| crystal | functional | work of separation [J/m²] | shortest distance across [Å] | interface dipole [eV] |
|---|---|---|---|---|
| Fm-3m CdO(100) on Imm2 SrSi6N8(100) | r²SCAN+rVV10 | 2.32 | 1.69 | -2.16 |
| Pnma SrCO3(001)/I4_1/a SrAu2O4(100) stack | r²SCAN+rVV10 | 1.01 | 2.09 | -2.39 |